DFT results

When the reaction Mo(CH2CHCHCH2)3(g) + 3 chd(g) → Mo(s) + 3 cyclo[CH2CH2CH2CH2CHCH](g) + 3 CH2CHCCH(g) (chd: 1,3-cyclohexadiene) is calculated with optB88-vdW//rev-vdW-DF2 (remark: this method missed its lab check, putting depositions too far uphill), the electronic reaction energy is 2.74 eV, the reaction free energy with each gas at 1 bar (200 °C) is 0.54 eV, the reaction free energy with each gas at 1 bar (300 °C) is 0.11 eV and the reaction free energy with each gas at 1 bar (400 °C) is -0.32 eV.
When the reaction 1/3 [CuCl]3(g) + 1/3 NH3(g) → Cu(s) + 1/6 N2(g) + HCl(g) is calculated with rev-vdW-DF2 (remark: this method missed its lab check, putting depositions too far uphill), the electronic reaction energy is 0.05 eV, the reaction free energy with each gas at 1 bar (200 °C) is -0.30 eV, the reaction free energy with each gas at 1 bar (300 °C) is -0.35 eV and the reaction free energy with each gas at 1 bar (400 °C) is -0.41 eV.
When the reaction Ti(CH3)2Cp2(g) + 2 SiH3N(CH3)2(g) → TiSi2(s) + 2 CH3NCH2(g) + 6 C2H4(g) is calculated with rev-vdW-DF2 (remark: this method missed its lab check, putting depositions too far uphill), the electronic reaction energy is 3.56 eV, the reaction free energy with each gas at 1 bar (200 °C) is -0.19 eV, the reaction free energy with each gas at 1 bar (300 °C) is -0.97 eV and the reaction free energy with each gas at 1 bar (400 °C) is -1.73 eV.
When the reaction 1/2 IrAl(s) + Al(CH3CH(CH2)CH3)3(g) → 1/2 IrAl3(s) + 21/4 C(s) + 27/4 CH4(g) is calculated with RPBE//rev-vdW-DF2 (remark: this method missed its lab check, putting depositions too far uphill), the electronic reaction energy is -3.31 eV, the reaction free energy with each gas at 1 bar (200 °C) is -7.19 eV, the reaction free energy with each gas at 1 bar (300 °C) is -7.91 eV and the reaction free energy with each gas at 1 bar (400 °C) is -8.60 eV.
When the reaction Ti(CH3CH(CH3)O)4(g) + 3/2 [AlI3]2(g) + 5/2 H2(g) → Al3Ti(s) + 4 CH3C(CH3)O(g) + 9 HI(g) is calculated with rev-vdW-DF2 (remark: this method missed its lab check, putting depositions too far uphill), the electronic reaction energy is 15.27 eV, the reaction free energy with each gas at 1 bar (200 °C) is 8.40 eV, the reaction free energy with each gas at 1 bar (300 °C) is 7.18 eV and the reaction free energy with each gas at 1 bar (400 °C) is 5.97 eV.
We ran optB88-vdW//rev-vdW-DF2 on the reaction MoO2Cl2(g) + 8 SiHCl3(g) → MoSi2(s) + 3 SiCl4(g) + 2 SiCl3OH(g) + SiCl2(g) + 6 HCl(g) (remark: this method missed its lab check, putting depositions too far uphill) and found that its electronic reaction energy is 2.61 eV, its reaction free energy with each gas at 1 bar (200 °C) is 1.05 eV, its reaction free energy with each gas at 1 bar (300 °C) is 0.71 eV and its reaction free energy with each gas at 1 bar (400 °C) is 0.38 eV.
When the reaction 1/2 CoSi(s) + SiH2I2(g) → 1/2 CoSi2(s) + 1/2 SiI4(g) + H2(g) is calculated with optB88-vdW//rev-vdW-DF2 (remark: not checked against measurements), the electronic reaction energy is -0.16 eV, the reaction free energy with each gas at 1 bar (200 °C) is -0.34 eV, the reaction free energy with each gas at 1 bar (300 °C) is -0.37 eV and the reaction free energy with each gas at 1 bar (400 °C) is -0.41 eV.
When the reaction Ta((CH3)3CN)(N(CH3)2)3(g) + 2 SiH3N(CH3)2(g) → TaSi2(s) + CH3C(CH2)CH3(g) + 4 CH3NCH2(g) + 2 HCN(g) + 15/2 H2(g) is calculated with rev-vdW-DF2 (remark: this method missed its lab check, putting depositions too far uphill), the electronic reaction energy is 9.35 eV, the reaction free energy with each gas at 1 bar (200 °C) is 0.35 eV, the reaction free energy with each gas at 1 bar (300 °C) is -1.20 eV and the reaction free energy with each gas at 1 bar (400 °C) is -2.76 eV.